Computed values

Q: What does WC give for Tl5In3Te4 [P3m1] (remark: doubtful: it includes the strain energy of another functional's geometry)?
A: The enthalpy of mixing ΔH_mix from the P-3m1 end members In2Te and Tl2Te is 6.318 meV/atom.

Q: What does mBEEF give for In5Tl3Te4 [P3m1, trigonal] (remark: doubtful: it includes the strain energy of another functional's geometry)?
A: The enthalpy of mixing ΔH_mix from the P-3m1 end members In2Te and Tl2Te is 9.961 meV/atom.